Simulation summary

In3AlP2Sb2 [Amm2], -1% uniaxial strain along [100] by PBE0 → calculated E<sub>gap</sub> 1.34 eV
Ru<sub>6</sub>Sn<sub>5</sub>P [Immm] by DFT (PBEsol) → volume per atom 15.7 Å³/atom
AgCu7 [P-6m2] by PBEsol+D3(BJ)+SOC → D(E) averaged from about 0.2 eV below to about 0.2 eV above E<sub>F</sub> 0.322 states/eV per atom
TlScF<sub>6</sub> [R-3] by r2SCAN meta-GGA → heat of formation -3.11 eV per atom
R-Nb<sub>2</sub>O<sub>5</sub> [C2/m], biaxially strained by +0.75% in the (100) plane by DFT (PBEsol) → harmonic mean of the directional hole effective masses 1.969 m0, strain energy 1.108 meV/atom, average of the two in-plane principal stresses (tension taken as positive) 1.675 GPa
Na<sub>3</sub>ScCl<sub>6</sub> [R3] by r2SCAN0 → calculated E<sub>gap</sub> 6.90 eV
TiRhPdGa [F-43m] by DFT (PBEsol) → volume per atom 14.3 Å³/atom
FeGaO4 [I41md], +1.6% biaxial strain in the (001) plane by DFT (PBEsol) → volume per atom 9.7 Å³/atom
Kr [Im-3m] by DD-r2SCANH → calculated E<sub>gap</sub> 12.09 eV; vs observed: Kr (solid, Fm-3m): band gap 11.7 eV
Rb5AuO2Se [P4/mmm] by MACE-MPA-0 (machine-learned potential) → volume per atom 33.0 Å³/atom
PbCd3SeTe3 [R3m] by LAK → electron band mass 0.17 m0
C<sub>12</sub>H<sub>20</sub>CoN<sub>2</sub>O<sub>12</sub> [C2/m], under 1.5 GPa pressure by rVV10 → maximum spin magnetic moment on a single atom 2.604 Bohr magnetons